Computed values

formula & space group & system & method & strain energy [meV atom⁻¹] & mean in-plane stress σ$_{∥}$ (positive = tensile) [GPa] \\
\hline
TiTaSiGe & Pmmm & +2% equibiaxial strain in (001) & MACE-MPA-0 (machine-learned potential) & 5.897 & 2.932 \\